With r2SCAN+rVV10, we obtain for RbLiPuCl6 (space group P-31c) a nearest-neighbour Li–Cl distance of 2.56 Å, a nearest-neighbour Pu–Cl distance of 2.60 Å and a nearest-neighbour Rb–Cl distance of 3.23 Å.
Calculations on Ba₄Ti₃O₁₀ (space group No. 139) with r²SCAN yield an in-plane electron effective mass m*ab of 0.48 m0.
Calculations on C₅H₄O₂N₂ (space group No. 11) with r2SCAN+rVV10 yield a bulk elastic modulus of 22 GPa.
Calculations on MnGeO (space group Imm2) with r²SCAN yield a rigidity modulus of 31.5 GPa, a Young modulus of 83.1 GPa, a Poisson's ratio of 0.32, a calculated density of 5.58 g/cm³, a bulk modulus −V(∂P/∂V) of 67.3 GPa and a universal anisotropy index (5G_V/GR + KV/KR − 6) of 1.9.
Calculations on Ta₂Mn₂Ir₂GaAl (space group No. 115) with r²SCAN yield a formation enthalpy of -0.51 eV atom⁻¹.
Calculations on ZnSc₃N₂ (space group No. 194) with r²SCAN yield a N_3d(EF) of Zn in states/(eV·Zn atom) of 0.009, a N_3d(EF) of Sc in states/(eV·Sc atom) of 0.72 and a N_2p(EF) of N in states/(eV·N atom) of 0.041.
With r²SCAN, we obtain for Ti₅Al₂Sn (space group No. 139) a highest spin moment in any atom-centred sphere of 0.38 Bohr magnetons, an average spin splitting within 1 eV below the valence band maximum of 0.081 eV, a mean spin splitting ⟨ΔEs⟩ of the empty bands (lowest 1 eV) of 0.095 eV, a highest degree of spin polarisation of an electric current of 18 % and an energy of the most stable non-altermagnetic spin configuration with respect to the most stable altermagnetic one of -6.3 meV per magnetic atom.
With r²SCAN, we obtain for Y₆MnSn₂ (space group No. 189) a rigidity modulus of 35.8 GPa, a Young modulus of 88.8 GPa, a Poisson's ratio of 0.24, a calculated density of 5.32 g/cm³, a bulk modulus −V(∂P/∂V) of 56.0 GPa and a universal anisotropy index (5G_V/GR + KV/KR − 6) of 0.72.
With r²SCAN, we obtain for Ga2SeS2 (space group Imm2) an electron effective mass mn* (density of states) of 0.24 m0, a conduction-band effective DOS at room temperature of 3e+18 cm^-3, a CB1–CB2 separation of 0.95 eV, a hole effective mass mh* of 0.82 m0, a density of states effective mass of holes of 1.5 m0 and a valence-band effective DOS at room temperature of 4.6e+19 cm^-3.
With r²SCAN, we obtain for Hf4Ti2In3N3 (space group C2/c) a D(EF) of 0.42 per eV per atom.
Calculations on Sc₂Au₃Al₅ (space group No. 36) with r²SCAN yield a formation enthalpy of -0.67 eV atom⁻¹.
With r²SCAN, we obtain for Ag₂TaSbO₆ (space group No. 225) an energy above the convex hull of 52 meV/atom, a cohesive energy per atom of 4.97 eV atom⁻¹, a calculated density of 8.35 g/cm³ and a formation energy with SOC of -1.631 eV atom⁻¹.
Calculations on LaMgIrGe₂ (space group No. 119) with r²SCAN yield a ħω_p (intraband, unscreened) of 3.31 eV, a position of the lowest plasmon resonance of 15.16 eV, a solar absorptivity of the opaque material of 49 %, a light transmittance τv of a 10 nm layer of 28 %, a hyperbolic spectral bandwidth Δ(ħω) of 0.00 eV and an average imaginary part of the interband relative permittivity (800–2500 nm) of 30.
Calculations on Eu₂TiSbO₇ (space group No. 46) with r²SCAN yield a N_5d(EF) of Eu in states/(eV·Eu atom) of 0.053, a N_4f(EF) of Eu in states/(eV·Eu atom) of 3.57, a N_3d(EF) of Ti in states/(eV·Ti atom) of 0.025, a N_5s(EF) of Sb in states/(eV·Sb atom) of 0.001, a N_5p(EF) of Sb in states/(eV·Sb atom) of 0.011 and a N_2p(EF) of O in states/(eV·O atom) of 0.051.
With r²SCAN, we obtain for Ni₃Si (space group No. 194) a D(EF) of 0.49 per eV per atom.
With r²SCAN, we obtain for CaCrIn₅ (space group No. 123) an absorptive part of the interband relative permittivity at 3 eV of 10 and an absorptive part of the interband relative permittivity at 5 eV of 5.0.